[HSE06 hybrid DFT] CoIrSi4 (R-3m, no. 166): density of states within about 0.2 eV of the Fermi level = 0.251 states/eV per atom
[PBEsol+D3(BJ)-ATM] MgAg2SiSe4 (I-42m, no. 121): elastic constant C44 = 16.99 GPa, highest zone-centre vibration of the computed cell = 412.9 cm⁻¹, Poisson's ratio (Hill average) = 0.401, longitudinal speed of sound in a polycrystal = 3.952 km/s, transverse speed of sound in a polycrystal = 1.604 km/s, elastic Debye temperature = 187.9 K
[SG4] RbYTe2 (P-3m1): energy of formation = -1.3 eV/atom
[DFT-LDA] CaAg2In (Fm-3m, no. 225), at a pressure of 3 GPa: volume = 19 Å³/atom
[HSE06 hybrid DFT] Nb3W3AlSn (R3, no. 146): density of states within about 0.2 eV of the Fermi level = 0.276 states/eV per atom, shear modulus (Hill average) = 95.44 GPa, Young's modulus (Hill average) = 250.1 GPa, elastic constant C11 = 341.9 GPa, elastic constant C12 = 149.6 GPa, elastic constant C13 = 169.1 GPa
[r2SCAN meta-GGA] CaGeF6 (Fm-3m, no. 225): mean electron mass = 0.67 m_e
[r2SCAN meta-GGA] TiTaGaC (P-3m1, no. 164), -1.5% (0001) biaxial strain: lattice constant a = 3.040 Å, lattice constant c = 13.62 Å, density = 9.467 g/cm³, mean distance to the nearest neighbour = 2.296 Å, shortest distance from Ta to its first shell of neighbours = 2.161 Å, longest distance from Ta to its first shell of neighbours = 2.161 Å
[r2SCAN meta-GGA] WNbC2 (Pmm2): lowest optical phonon at the zone centre (negative if imaginary) = 172.4 cm⁻¹
[r2SCAN meta-GGA] half-Heusler TiPtGe, +3% (110) biaxial strain (remark: without LO-TO splitting): top optical phonon = 242 cm-1
[rev-vdW-DF2] ordered InBr0.5Cl0.5 (Pm, no. 6): energy of mixing from InCl and InBr in the Cmcm structure = 6.813 meV/atom, highest zone-centre vibration of the computed cell = 121.8 cm⁻¹
[PET-OMat-S+D3(BJ) (machine-learned potential)] CdGa4Bi4Se (R3m, no. 160): volume = 32 Å³/atom
[DFT (PBEsol)] CsCuCdTe2 (Cmme, no. 67): lowest optical phonon at the zone centre (negative if imaginary) = -57.29 cm⁻¹, mean electronic relative permittivity = 6.564, long-wavelength refractive index (mean over directions) = 2.562
[MS0] SrH4O2BrCl (Cm) (remark: doubtful: the cell and its end members may not have kept one structure): energy of mixing from SrH4O2Br2 and SrH4O2Cl2 in the C2/m structure = 0.564 meV/atom
[SCAN+rVV10] In7P2As2Sb3 (I-4m2, no. 119): volume = 30 Å³/atom
[DFT (PBEsol)] KNa2PO3S (Cm, no. 8): theoretical band gap = 3.9 eV
[r2SCAN meta-GGA] Sc2InN3 (P2/m, no. 10): theoretical smallest direct gap = 1.222 eV
[N12] In2Ga2AsSb3 (Pmm2, no. 25): volume = 30 Å³/atom
[DFT (PBEsol)] AgCuAl4 (P4/mcc, no. 124), fixed IrCuAl4 cell: resistivity from phonons at 300 K (in the basal plane) = 10.76 μΩ cm, resistivity from phonons at 300 K (along c) = 8.133 μΩ cm, electron-phonon coupling constant λ = 0.593, electrons' mean free path at 300 K = 9.447 nm
[HSE06 hybrid DFT] B2 IrAl (Pm-3m), -2.25% uniaxial strain along [001], other dimensions held: density of states within about 0.2 eV of the Fermi level = 0.144 states/eV per atom, energy relative to the unstrained cell = 10.20 meV/atom, uniaxial stress, positive in tension = -11.07 GPa
[r2SCAN meta-GGA] 9R-barium metasilicate: lattice constant a = 5.552 Å, lattice constant c = 19.97 Å, density = 5.985 g/cm³, mean distance to the nearest neighbour = 2.008 Å, shortest distance from Si to its first shell of neighbours = 1.789 Å, longest distance from Si to its first shell of neighbours = 1.859 Å; vs measured: BaSiO3 (orthorhombic, P212121): density 4.399 g/cm³ (298 K)
[PET-MAD-S 1.6+D3(BJ) (machine-learned potential)] AgAlSiTe4 (I-4, no. 82): volume = 30 Å³/atom
[HSE06 hybrid DFT] Al2SnGeSe3S (Cm, no. 8) (remark: doubtful: the cell and its end members may not have kept one structure): energy of mixing from Al2Sn2Se3S and Al2Ge2Se3S in the Fmm2 structure = -7.036 meV/atom
[MS-B86bl] Pb6S5 (C2/m): density of states within about 0.4 eV of the Fermi level = 0.152 states/eV per atom
[r2SCAN meta-GGA] PbTi2SnO6 (Amm2, no. 38): lattice constant a = 3.819 Å, lattice constant b = 7.607 Å, density = 6.397 g/cm³, mean distance to the nearest neighbour = 1.965 Å, mean distance from Ti to its 5 nearest neighbours = 1.932 Å